aqueous [Cr(C2H4O7P2)(H2O)4]⁻, octahedral, quartet, ligand bound by 2 phosphoryl O, protonated at alcohol O; ligand, in any protonation state: 1-hydroxyethane-1,1-diphosphonate / B3LYP-D4/C-PCM with no outer waters / bond length from Cr to the ligand's phosphoryl O 1.916 Å / shortest Cr–O(aqua) bond length 2.019 Å / maximum Cr–O distance to coordinated water 2.075 Å